kesterite-type ZnAg2GeS4, silver antisite on the zinc site, under the most favorable growth conditions for the defect / r2SCAN with HSE06 band edges (remark: further charges may be stable) / formation energy E_f of the defect with charge -1 for a Fermi level at the top of the valence band: 1.20 eV / formation energy E_f of the defect with charge -2 for a Fermi level at the top of the valence band: 4.10 eV / formation energy E_f of the defect with charge -3 for a Fermi level at the top of the valence band: 6.31 eV